Simulation summary

| Crystal | Symmetry | Case | Theory | Lowest optical phonon frequency at Γ (imaginary shown as negative) [1/cm] |
|---|---|---|---|---|
| orthorhombic TiTaAl2 | Pmmm, #47 | under 6 GPa | DFT (PBEsol) | 96.39 |
| wurtzite GaN | P63mc | +1.5% uniaxial strain along [11-20], other dimensions held | GFN1-xTB (tight binding) | 96.86 |
| rhombohedral Pb6C5Ge | R3, #146 | - | PET-MAD-S 1.6 (machine-learned potential) | 50.27 |
| cubic PbSnHfNbO6 | F-43m, #216 | - | MACE-MPA-0 (machine-learned potential) | -131.6 |